Calculated properties

tsumoite (BiTe); a learned potential, on slabs that it relaxed and DFT didn't; weighted surface energy ⟨γ⟩ from the Wulff construction (slabs optimised with an ML potential, not with DFT): 0.34 J/m2; Wulff area fraction of the main facet family from slabs relaxed with a machine-learning potential but not with DFT: 46 %; flatness of the equilibrium crystal shape from slabs relaxed with a machine-learning potential rather than DFT: 1.99; Wulff shape elongation (MLIP-relaxed slabs, no DFT relaxation): 1; Wulff shape sphericity (MLIP-relaxed slabs, no DFT relaxation): 0.83